First-principles data

AsB in F-43m, interstitial Li at the As core of the 90° Shockley partial, Burgers vector 1/6⟨112⟩, line along ⟨110⟩, glide plane (111), core structure: glide set, with the double-period reconstruction, one defect per 13.5 Å of line by DFT-r2SCAN → nearest-neighbour distance of Li in the bulk, charge state +1 2.12 angstrom, Löwdin charge of Li in the bulk, charge state +1 0.77 e
CSi in F-43m, interstitial Li at the C core of the 30° Shockley partial, Burgers vector 1/6⟨112⟩, line along ⟨110⟩, glide plane (111), core structure: glide set, with its core atoms paired along the line, one defect per 12.3 Å of line by DFT-r2SCAN → shortest interatomic distance to Li at the core in charge state +1 2.15 angstrom, net atomic charge of Li at the dislocation core from Löwdin population analysis, charge state +1 0.80 e, separation between the most favourable binding site and the centre of the dislocation core in charge state +1 0.7 angstrom, ΔV/V (Voronoi) of its most favorable site in the clean core (q = +1) 1.6 %